Computed values

[HSE06 ΔSCF on r2SCAN+rVV10 geometries] amorphous Al2O3 surface at a coverage of 7.2 OH per nm², surface Al atom (bonded to 5 O, and to O of the adsorbate; 3.4 Å below the adsorbate-free surface's top heavy atom) beside reacted OH (turned into H2O (with H from the slab, on Al)), coverage 0.90 per nm² (remark: its lab check passed, but had no case like this; one small patch, and a learned potential made the glass; the surface is metastable, as it has a lower form; other products may be lower): Al 2p3/2 BE shift from the substrate signal = 0.03 eV